Computed values

| Formula | Symmetry | Theory | Remark | Result |
|---|---|---|---|---|
| BaMn2F6 | P-31m | r2SCAN+U | has imaginary modes | minimum phonon frequency (negative if imaginary) -25 1/cm; high-frequency edge of the phonon DOS 445 1/cm; maximum longitudinal phonon frequency at the Gamma point 445 1/cm |
| TaRu3 | P6_3/mmc, no. 194 | DFT (r2SCAN) | has imaginary modes | minimum phonon frequency (negative if imaginary) -14 1/cm; high-frequency edge of the phonon DOS 233 1/cm |